First-principles data

[DFT (PBEsol)] calcium metavanadate (CaV₂O₆) in C2/m, #12: calculated band gap = 2.79 eV
[DFT (PBEsol)] CsLiCl2 in P4/nmm (remark: without LO-TO splitting): highest zone-center phonon = 385 cm⁻¹